Simulation summary

formula  symmetry  case  theory  remark  result  experiment
vanadium cobalt silicide (VCoSi)  Pnma, #62  (010) facet, 3.6 Å film  PET-OMat-S (machine-learned potential)  -  surface energy σ 2.5 J/m²  -
AlN  F-43m  (110) surface, 4.7 Å film  DFT (PBE)  -  avg. NN distance r_NN 1.836 Å; slab thickness between the outermost nuclei 3.128 Å; shortest interatomic distance 1.803 Å  -
Ba2MgInSiGe  Cm, #8  -  PET-MAD-S 1.6 (machine-learned potential)  -  E_f -0.5 eV/atom  -
niobium molybdenum rhenium sulfide (NbMoReS6)  Cm, #8  2D slab, 1 layer  DFT (PBE)  -  harmonic average of the effective mass of holes over crystal directions 3.490 m0  -
Al4PAs3(010) slab  Cm, #8  8.0 Å film  HSE06@PBE  -  IP 5.9 eV  -
Si8Ge7C  F-43m, #216  -  DFT-LDA  doubtful: it includes the strain energy of another functional's geometry  energy of mixing ΔE_mix (reference states: SiC and SiGe, both in space group F-43m) 162.3 meV/atom  -
TaFe2 intermetallic  Fd-3m, #227  -  LAK  -  density of states within about 0.4 eV of the Fermi energy 0.810 states/eV per atom; spin polarisation near the Fermi level 36.06 %; largest atomic spin magnetic moment 2.375 Bohr magnetons  -
w-boron nitride(11-20) slab  P6_3mc, #186  12.8 Å film  DFT (PBE)  -  CBM depth below vacuum 2.7 eV  BN (cubic, F-43m): electron affinity -0.3 eV